First-principles data

* amorphous In-Ga-Zn oxide (In:Ga:Zn = 2:1:2), In atom (bonded to 6 O; to 5 O without the defect; 3.17 Å from the defect) at interstitial H (charge -1; as H on metal; nearest metals Ga at 1.7 Å, In at 1.9 Å, In at 3.0 Å, Ga at 3.0 Å and In at 3.2 Å): HSE06 on r²SCAN geometries (remark: such values missed their lab check, which had only other elements; a learned potential made the glass; usually not the lowest form at this charge) indium-115 quadrupolar coupling C_Q -254 MHz
* amorphous In-Zn mixed oxide with a molar In-to-Zn ratio of 1:5, H atom (neighbours Zn at 1.67 Å (which has 4 O), Zn at 1.74 Å (3 O); nearest O at 2.39 and 2.40 Å) with the most spin in its sphere at interstitial H (charge 0; as H on metal; nearest metals Zn at 1.7 Å, Zn at 1.7 Å, Zn at 2.4 Å, Zn at 2.5 Å and Zn at 2.9 Å): HSE06 on r²SCAN geometries (remark: a learned potential made the glass; the structure isn't a minimum in HSE06; this form is never the stable one in HSE06) one-third of the trace of the ¹H hyperfine tensor 773 MHz, ¹H A-tensor principal value (smallest by absolute value) 772 MHz, principal ¹H hyperfine coupling constant of intermediate magnitude 773 MHz, principal hyperfine parameter A$_{ii}$ of ¹H (largest in magnitude) 774 MHz
* SnCl$_{4}$ adsorption on Si(100)-2×1 with a single Cl on each atom of every dimer, molecular adsorption, coverage 0.85 nm⁻²: r²SCAN+rVV10 net Bader charge of the adsorbate 0.00 e, adsorption-induced vacuum level shift 0.10 eV
* B-tantala [C2/c, monoclinic], silicon in an interstitial position (Si$_\text{i}$): DD-RSH-CAM (remark: this charge state isn't settled) nearest-neighbor Si-O distance (charge state +4) 1.74 Å, nearest-neighbor Si-O distance (charge state +3) 1.72 Å